{"compound": "Zr2V2C3", "space_group": "#12", "method": "r²SCAN", "field gradient Vzz (Zr) [×10²¹ V/m²]": -7.06, "field gradient's asymmetry (Zr)": 0.94, "quadrupole coupling size (Zr) [MHz]": 30.0, "highest NQR line (Zr) [MHz]": 8.02, "field gradient Vzz (V) [×10²¹ V/m²]": -4.84, "field gradient's asymmetry (V)": 0.42}
{"compound": "Au5As", "space_group": "#123", "method": "r²SCAN", "states at Fermi level with spin-orbit coupling [per eV per atom]": 0.30}
{"compound": "CaLaMgGa", "space_group": "#216", "method": "r²SCAN", "nearest neighbours (Ca–Ga) [Å]": 3.31, "nearest neighbours (Ca–Mg) [Å]": 3.31, "nearest neighbours (La–Mg) [Å]": 3.31}
{"compound": "Bi2Sn2Te2S3", "space_group": "#164", "method": "r2SCAN+rVV10", "field gradient Vzz (Bi) [×10²¹ V/m²]": -0.26, "field gradient's asymmetry (Bi)": 0.00, "quadrupole coupling size (Bi) [MHz]": 2.63, "highest NQR line (Bi) [MHz]": 0.438, "field gradient Vzz (Sn) [×10²¹ V/m²]": 0.46, "field gradient's asymmetry (Sn)": 0.00}
{"compound": "Fe3Rh4Si", "space_group": "I4/mmm", "method": "r²SCAN", "log moment slope with log volume": 0.32, "hydrostatic bulk modulus [GPa]": 220}
{"compound": "FeNi2Pt", "space_group": "#123", "method": "r²SCAN", "magnetisation [T]": 1.26, "spin polarisation at Fermi level [%]": -55}
{"compound": "lanthanum(III) iodide", "space_group": "#63", "method": "r2SCAN+rVV10 shifted to the HSE06 gap", "refractive index at 589 nm (along a)": 2.45, "refractive index at 589 nm (along b)": 2.32, "refractive index at 589 nm (along c)": 2.44}
{"compound": "NbNiRu2", "space_group": "P4/mmm", "method": "r²SCAN", "quadrupole coupling size (Ni) [MHz]": 3.16, "highest NQR line (Ni) [MHz]": 1.58, "field gradient Vzz (Ru) [×10²¹ V/m²]": -2.30, "field gradient's asymmetry (Ru)": 1, "quadrupole coupling size (Ru) [MHz]": 25.5, "highest NQR line (Ru) [MHz]": 6.76}